Sr3Ga2P4 (C2/c) | AMSET without the carriers' screening of phonons (r2SCAN's bands fitted to HSE06's, with spin-orbit coupling) | mobility of holes at 600 K by AMSET 23 cm²/(V s) | peak power factor with holes at 600 K by AMSET 3.9 μW/(cm K²) | Seebeck coefficient with 10¹⁹ holes per cm³ at 600 K by AMSET 286 μV/K | peak figure of merit with holes at 600 K for an assumed lattice 0.20 | mobility of holes at 600 K by AMSET along the second-best axis 13 cm²/(V s) | rate at which polar phonons scatter holes in the pure crystal at 600 K 156.6 per ps
La2Sn2O7 (Fd-3m), temperature: 300, mass of: La, mass: 175.0 | Boltzmann equation in r2SCAN, with La's mass set to 175 | share of the lattice thermal conductivity that is tunnelling between modes at 300 K by the Boltzmann equation in r2SCAN, with one element's mass changed 6.02 % | share of the heat-carrying phonons' scattering that is by four-phonon collisions at 300 K by the Boltzmann equation in r2SCAN, with one element's mass changed 5.7 % | free path beyond which half of the heat is carried at 300 K by the Boltzmann equation in r2SCAN, with one element's mass changed 116.1 nm | lattice thermal conductivity along a at 300 K by the Boltzmann equation in r2SCAN, with one element's mass changed 7.00 W/(m K) | lattice thermal conductivity along b at 300 K by the Boltzmann equation in r2SCAN, with one element's mass changed 7.00 W/(m K) | lattice thermal conductivity along c at 300 K by the Boltzmann equation in r2SCAN, with one element's mass changed 7.00 W/(m K)
SmCOB (Cm) | DFT-HSE06 (remark: 4f levels left out) | computed band gap 6.2 eV
alpha-hafnium oxide phosphate | r2SCAN+rVV10 | formation energy -3.2 eV per atom